We ran DFT-HSE06 on Rb2Ga2PbSn (P4mm, #99) and found that its calculated band gap is 0.00 eV.